Simulation summary

formula, symmetry, case, method, remark, result
NbB2, P6/mmm, Ge on Nb's site, r²SCAN, -, "partial charge on germanium from Bader analysis 0.76 e; Ge site moment, m(Ge) 0 Bohr magnetons; V_rel 3.0 Å3; minimum Ge-B distance 2.44 Å; minimum Ge-Nb distance 3.11 Å"
WN, Pm-3m, Ge_N defect, r²SCAN, -, "partial charge on germanium from Bader analysis 1.13 e; Ge site moment, m(Ge) 0 Bohr magnetons; V_rel 9.3 Å3; minimum Ge-N distance 2.01 Å"
"Ge(111), with one H on each top Ge atom", -, "surface Ge atom (bonded to 3 Ge, and to Hf of the adsorbate; 0.3 Å above the adsorbate-free surface's top heavy atom) beside the adsorbed product of the step Ge-H* + Hf(NMe2)4 → Ge-Hf(NMe2)3* + HNMe2, coverage 0.80 per nm²", r²SCAN on r²SCAN+rVV10 geometries, the product may have lower forms, ground-state Bader charge of Ge -0.30 e; q_Bader(Ge) with the core hole (hole charge included) -0.55 e
an extra Ge atom in amorphous ZrO2, -, "charge +4, mean over cells", r²SCAN, a learned potential made the glass; a saddle is unconfirmed, q_Bader(Ge) at the migration saddle 2.40 e; total magnetic moment at the transition state of migration 0.0 Bohr magnetons; nearest-neighbor distance of Ge at the transition state of migration 1.73 Å; elastic strain energy of the glass network at the migration transition state 10.40 eV